Compound  Space group  System  Method  Remark  Result
CdAl4P4Se  R3m  neutral P vacancy (site 2 of 4), 40-atom cell  DFT (PBEsol)  doubtful: the moment doesn't fit the electron count, so bands are partly filled on this k-mesh  net spin magnetic moment per cell 0.556 μ_B; maximum site-projected spin moment 0.045 μ_B
HfNb2IrO8  #65  -  PBEsol+DMFT  -  maximum PM-phase persistent d-shell moment 0.150 μ_B; maximum equal-time d-shell moment 1.414 μ_B
MgSeO4  #82  (100) surface, thickness t = 5.4 Å  DFT (PBEsol)  -  electron affinity χ 4.39 eV
YPd2ZnGa2  #164  -  optPBE-vdW  -  electronic density of states near the Fermi level (within about 0.2 eV) 0.439 states/eV per atom
chalcopyrite MgSiP2  -  substitutional Sb on the Mg site, 1 out of 16  DFT-LDA  doubtful  net spin magnetic moment per cell 0.001 μ_B; maximum site-projected spin moment 0.000 μ_B
In4Al2PAs5  #156  neutral Al on the As site (site 5 of 5), 36-atom cell, chemical potentials of the pure elements  WC  doubtful: it includes the strain energy of another functional's geometry  defect formation energy 2.54 eV
Pd7SeTe8  #156  short dopant–dopant distance  HSE06 hybrid DFT  doubtful: it includes the strain energy of another functional's geometry  defect pairing energy (negative when pairing is favourable) -0.208 eV
FeTi2O5  Cmcm  -  r2SCAN meta-GGA  -  magnetization M 0.50 μB per atom
Cu8SiGe  #83  -  PET-OMAD-S (machine-learned potential)  -  v_t (polycrystal) 2.173 km/s; Debye characteristic temperature from elastic data 320.6 K
Mg2Pt3Pd2  #12  substitutional Fe on the Pt site (next to 3 Mg, 5 Pd and 4 Pt), 1 out of 12  DFT (PBEsol)  -  electronic density of states near the Fermi level (within about 0.4 eV) 0.599 states/eV per atom; spin polarisation near the Fermi level -11.33 %; net spin magnetic moment per cell 3.877 μ_B; maximum site-projected spin moment 3.134 μ_B
RbAgI2  I-4m2  -  SevenNet-0 (machine-learned potential)  without LO-TO splitting  highest phonon wavenumber at q = 0 (without LO–TO splitting) 80 cm-1
ScIn2GaN4  #8  (010) surface, thickness t = 8.0 Å  HISS  -  computed min. direct gap 0.629 eV